Computed values

| compound | system | theory | remark | quadrupole coupling constant C_Q of ¹¹⁵In [MHz] | EFG tensor asymmetry |
|---|---|---|---|---|---|
| InGaZnO4 in the amorphous phase | In atom (bonded to 6 O; 2.68 Å from the defect) at interstitial H (charge +1; as a hydroxyl; nearest metals Zn at 2.3 Å, Zn at 2.4 Å, Zn at 2.5 Å, In at 2.5 Å and In at 2.7 Å) | DFT-r2SCAN | such values missed their lab check, which had only other elements; a learned potential made the glass | -172 | 0.71 |